Calculated properties

Compound; Space group; Case; Functional; Remark; Result
ThAsS; P4/nmm; -; r²SCAN; doubtful; density of states within about 0.4 eV of the Fermi level 0.365 states/eV per atom
SnSi₂Ge₃; Pm; Ga_Si defect (site 4 of 4), 25% Ga substitution; r²SCAN; -; "lattice constant a 7.147 Å; lattice constant b 3.988 Å; lattice constant c 10.01 Å; mean distance from the doped site to its 4 nearest neighbours 2.477 Å; change in volume per atom 1.068 %"